Simulation summary

Ta2NbSi6 (space group C222), -1.5% biaxial strain in the (001) plane
functional: DFT-PBEsol
electronic density of states near the Fermi level (within about 0.2 eV): 0.393 states/eV per atom
energy relative to the unstrained structure: 9.624 meV/atom
average of the two in-plane principal stresses (tension taken as positive): -7.043 GPa

Mo3W4Ta (space group Cmmm)
functional: SCAN
electronic density of states near the Fermi level (within about 0.2 eV): 0.421 states/eV per atom

antiperovskite ZnNi3N
functional: DFT-PBEsol
electronic density of states near the Fermi level (within about 0.2 eV): 0.680 states/eV per atom

NaAsTe2 (space group P4/mbm), at a pressure of 4.5 GPa
functional: SCAN
electronic density of states near the Fermi level (within about 0.2 eV): 0.510 states/eV per atom